Simulation summary

Crystal  Case  Functional  Remark  Quadrupole coupling C_Q of ⁷¹Ga [MHz]
amorphous In-Ga-Zn oxide (In:Ga:Zn = 3:1:1)  Ga atom (bonded to 4 O; 3.40 Å from the defect) at an O vacancy holding two H (charge 0; as two H on metals; the missing O was bonded to 2 In and 1 Ga; nearest metals In at 1.8 Å, Ga at 2.0 Å, In at 2.9 Å, Zn at 3.1 Å and In at 3.3 Å)  LAK on r²SCAN geometries  such values missed their lab check; a learned potential made the glass; includes a lasting rearrangement of the glass  -16.9